Computed values

HgLiNaTe2 in I-4m2, tetragonal by LC-ωPBE -> mean atomic volume 28.4 Å³/atom